Simulation summary

Task: estimate the GGA-PBEsol result for trigonal Hf<sub>2</sub>Ni<sub>4</sub>ZnAl (P-3m1).
Answer: E<sub>form</sub> -0.55 eV per atom

Task: estimate the r²SCAN result for orthorhombic Ba<sub>4</sub>Hf<sub>3</sub>TiO<sub>12</sub> (Amm2).
Answer: E<sub>form</sub> -3.68 eV per atom

Q: What does SOGGA give for tetragonal MgNa<sub>2</sub>SnS<sub>4</sub> (P-42m)?
A: The E<sub>form</sub> is -0.90 eV per atom.

Q: What does SOGGA give for monoclinic GeS<sub>3</sub> (P2<sub>1</sub>/m) (remark: doubtful: it includes the strain energy of another functional's geometry)?
A: The E<sub>form</sub> is -0.12 eV per atom.